{"formula": "IrRu5V2", "sg": "Amm2, No. 38", "xc": "optB86b-vdW", "remark": "doubtful: it includes the strain energy of another functional's geometry", "formation energy [eV/atom]": -0.19}
{"formula": "RhW", "sg": "P4/nmm, No. 129", "xc": "MS1", "formation energy [eV/atom]": -0.06}
{"formula": "ordered W3Ge0.5Si0.5", "sg": "Pm-3, No. 200", "xc": "DFT-LDA", "formation energy [eV/atom]": 0.02}
{"formula": "CsZnP", "sg": "P-6m2", "xc": "PET-OMat-S+D3(BJ) (machine-learned potential)", "formation energy [eV/atom]": -0.39}